First-principles data

Task: estimate the rMGGAC result for YAgS2 (P3m1).
Answer: calculated Eg^dir 3.131 eV

Task: estimate the PET-OMAD-S (machine-learned potential) result for ScAuIn5 (P4/mmm).
Answer: single-crystal elastic constant C44 10.53 GPa, Poisson's ratio from the Hill-averaged bulk and shear moduli 0.412, longitudinal sound speed in the polycrystalline material 3.100 km s⁻¹, polycrystalline transverse sound velocity 1.200 km s⁻¹ and Debye temperature ΘD from the average sound velocity 142.8 K

Task: estimate the GGA-PBEsol result for Nb4InC2O (P-6m2).
Answer: room-temperature resistivity 36.3 μΩ cm

Task: estimate the PET-MAD-S 1.6 (machine-learned potential) result for SrS2 (I4/mcm) (3 GPa).
Answer: isotropic average of the lattice thermal conductivity tensor at 300 K 7.146 W/mK, κL perpendicular to c at 300 K 7.252 W/mK, lattice thermal conductivity κL along c at 300 K 6.936 W/mK and isotopically pure lattice thermal conductivity κ_pure at 300 K, averaged over x, y and z 7.198 W/mK

Q: What does BEEF-vdW give for Ta3Mo5 (Fmmm)?
A: The density of states within about 0.2 eV of the Fermi energy is 0.534 states/eV per atom.

Q: What does HSE give for wurtzite AlN (P63mc) (-3.6% biaxial strain in the (10-10) plane, other dimensions held)?
A: The calculated Eg^dir is 6.208 eV.
In experiments on unstrained AlN (wurtzite, P63mc), the band gap is 6.2 eV (298 K).

Q: What does r²SCAN give for RbRhS2 (R-3m) (remark: doubtful: two programs disagree under PBEsol)?
A: The formation energy from the elements is -0.91 eV atom⁻¹.

Q: What does GGA-PBEsol give for Tl3SO4F (P-43m) (remark: without LO-TO splitting)?
A: The highest Γ-point phonon frequency is 993 cm⁻¹.